Simulation summary

r²SCAN+rVV10 predicts that PdPtBr4 in P-1, No. 2 has a mass density of 6.39 g/cm3, a ΔE vs. competing phases of 22 meV per atom and a crystal binding energy relative to isolated atoms of 3.07 eV atom⁻¹. HSE06 gives zircon thorium germanate a calculated energy gap of 5.8 eV. r²SCAN+rVV10 predicts that YScSe3 in Fdd2, No. 43 has a heat of formation of -2.1 eV atom⁻¹. r²SCAN+rVV10 gives Li3InCl6 (lithium indium chloride) in C2, No. 5 a mean atomic volume of 20 Å³ per atom.